Compound; Symmetry; Method; E_f [eV atom⁻¹]
cubic SrCoO3; -; r2SCAN meta-GGA; -1.94
Sr2CaMoO6; P2_1/c, No. 14; DFT (PBE); -2.69